Calculations on Ru(chd)(CO)3 adsorbed on Ru(10-15) precovered with 5.9 O per nm² (1.69 nm² cell, chd: 1,3-cyclohexadiene) with rev-vdW-DF2 (remark: a ligand is bound by another atom than usual; the layer rearranges into a higher form than its reference, and a lower one may exist; an adsorbed state may be short-lived; the search may have missed a lower arrangement of the layer) yield a nearest-neighbor distance from adsorbate Ru to surface Ru of 2.85 Å, a shortest C–Ru bond length between adsorbate and surface of 1.97 Å, a shortest O–Ru bond length between adsorbate and surface of 2.14 Å, a r_max(Ru–C), adsorbate-internal bonds of 2.54 Å, a largest C-C bond length inside the adsorbate of 1.54 Å and a d(Ru–O) in the adsorbate of 2.34 Å.
With r²SCAN+rVV10, we obtain for the band of the torsion of OH bonded to Si (mixed with the C-O stretch of O bonded to Al and C; Al-O stretch of O bonded to Al and C; the higher in wavenumber of 2 such; one mode per cell) at the reacting site after the step O-SiMe3* + AlMe2(OiPr) → O-AlMe(OiPr)* + SiMe4 (earlier: SiMe3(NMe2) binds at O-H and loses NMe2 as HNMe2) on α-cristobalite SiO2(101) slab bearing 4.9 single silanols (≡Si-OH) per square nanometer of surface (1.6 nm² cell) (remark: the product may have lower forms) a relative contribution of the named vibration to the band of 29 %.
Calculations on La substituting for Hf in hafnium mononitride (space group Fm-3m, cubic) (rich limits set by the pure elements or spontaneous vacancies, ignoring other compounds) with r2SCAN (remark: not checked against measurements) yield a La impurity formation energy in the Hf-rich limit, referenced to bulk La of 1.61 eV and a La impurity formation energy in the N-rich limit, referenced to bulk La of 0.72 eV.
With r2SCAN, we obtain for an O atom (bonded to 2 In and 1 Ga; 3.56 Å from the defect) at interstitial H (charge -1; as a hydroxyl; nearest metals In at 2.6 Å, In at 2.6 Å, Ga at 2.7 Å, In at 2.7 Å and Ga at 3.0 Å) in amorphous In-Ga-Zn oxide (In:Ga:Zn = 3:2:1) (remark: such values missed their lab check; a learned potential made the glass; it may ionize in a larger cell; metals trap two of the electrons, and in HSE06 such forms are almost never as stable as charge +1) a ¹⁷O quadrupole coupling C_Q (eQV_zz/h) of 4.63 MHz and an asymmetry parameter η of the electric field gradient tensor of 0.79.
With optB86b-vdW on r²SCAN geometries, we obtain for Au on Zr's site in ZrB2 (space group P6/mmm) (rich limits set by the pure elements or spontaneous vacancies, ignoring other compounds) (remark: not checked against measurements; may not be converged with the cell's size) an Au impurity formation energy in the Zr-rich limit, referenced to bulk Au of 6.53 eV and an Au impurity formation energy in the B-rich limit, referenced to bulk Au of 3.37 eV.
Calculations on Sb on B's site in cubic BAs (space group F-43m) (net spin 1 μB at charge +1 and 0 μB at charge 0) with DD-r²SCAN (remark: such values missed their lab check) yield an E(q = +1, Req of q = 0) − E(q = +1, Req of q = +1) of 0.24 eV, a Huang–Rhys factor on the q = +1 potential energy surface, starting from the q = 0 structure of 23, a ħω_eff, charge state q = +1, along the +1/0 configuration coordinate of 10 meV, an E(q = 0, Req of q = +1) − E(q = 0, Req of q = 0) of 0.11 eV, a Huang–Rhys factor on the q = 0 potential energy surface, starting from the q = +1 structure of 9.7 and a ħω_eff, charge state q = 0, along the +1/0 configuration coordinate of 12 meV.
With HSE06 on r²SCAN geometries, we obtain for an In atom (bonded to 5 O; 3.96 Å from the defect) at an O vacancy (charge 0; the missing O was bonded to 3 In; nearest metals In at 1.7 Å, In at 1.8 Å, In at 2.1 Å, In at 3.5 Å and In at 3.8 Å) in amorphous In-Zn-O with In:Zn = 5:1 (remark: such values missed their lab check, which had only other elements; a learned potential made the glass; it may ionize in a larger cell) a C_Q(¹¹⁵In) of 240 MHz.
With binary-encounter-Bethe (BEB) theory on G0W0 levels//ωB97X-D3(BJ), we obtain for gaseous Hf(NHMe)(NMe2)3 (name: tris(dimethylamido)(methylamido)hafnium) (remark: not checked against measurements) a peak value of the total electron ionisation cross-section Q_ion of 37.9 Å² and an electron energy at the ionization cross section maximum of 72 eV.
Calculations on a complex of Si on the C site and the O interstitial in 4H-silicon carbide (on the hexagonal site of C, net spin 0 μB at charge +2 and 1 μB at charge +1, in a metastable form at charge +1) with HSE06 (remark: one charge is never the lowest (negative U); other motions may carry the capture; such barriers missed their lab check, and real ones can be far lower) yield a Marcus-theory energy barrier to electron capture, initial charge +2 of 0.03 eV.
With HSE06, we obtain for the W interstitial in cristobalite-like germanium diselenide (space group I-42d, tetragonal) (remark: a lower state may be missing; a charge may not be stable; a further charge may be stable; this method missed its lab check) a minimum stable charge state of -4 e.
Calculations on Y substituting for Al in platinum dialuminide (space group Fm-3m, cubic) (rich limits set by the pure elements or spontaneous vacancies, ignoring other compounds) with optB86b-vdW on r²SCAN geometries (remark: not checked against measurements; may not be converged with the cell's size) yield an Y impurity formation energy in the Pt-rich limit, referenced to bulk Y of -0.85 eV and an Y impurity formation energy in the Al-rich limit, referenced to bulk Y of 0.47 eV.
Calculations on the reaction Si2H6* → SiH3SiH2* + H* on Ru/Si-terminated CsCl-type RuSi(110) with 6.2 CO per nm² preadsorbed (0.97 nm² cell) with harmonic transition-state theory on rev-vdW-DF2 (remark: this method missed its lab check on clean surfaces' barriers; the saddle has no imaginary mode on a rigid slab) yield a log10 of the backward rate constant in site⁻¹ s⁻¹ at 300 °C and unit coverages of 3.9.
With rev-vdW-DF2, we obtain for an ordered monolayer of the phosphonic acid C6H6F9O3P (R-PO(OH)2 → RPO3H* + H*, R = 1H,1H,2H,2H-perfluorohexyl, H* on a surface anion) on uncovered (10-10) surface of hexagonal wurtzite-type ZnO (1.99 molecules per nm², 1 per cell) (remark: not checked against measurements) an average reaction energy per adsorbate (uncoated surface and gas as reference, negative = favourable) of -3.67 eV and a grafting energy per unit area from the vapour onto the ungrafted surface (negative = favourable) of -7.3 eV/nm².
With PBE0-D3(BJ)//ωB97X-D3(BJ), we obtain for gaseous NiH(GeH3)Cl2 (remark: spin-contaminated; a species has a lower, rearranged form) an E(triplet) − E(singlet) of 9.9 kJ/mol.
Calculations on the gas-phase dissociative electron attachment e⁻ + Se(OiPr)2 → Se(OiPr)⁻ + OiPr with CCSD(T)//ωB97X-D3(BJ) (remark: not checked against measurements) yield a thermochemical onset at 0 K of 0.75 eV.
With DD-RSH-CAM, we obtain for Cu substituting for Ga in ordered Ga0.5Al0.5Sb (space group P-4m2, tetragonal) (an ordered alloy) a nearest-neighbour Cu–Sb distance, charge state -1 of 2.55 Å, a copper displacement from the lattice site in the -1 charge state of 0.01 Å, a nearest-neighbour Cu–Sb distance, charge state -2 of 2.55 Å and a copper displacement from the lattice site in the -2 charge state of 0.01 Å.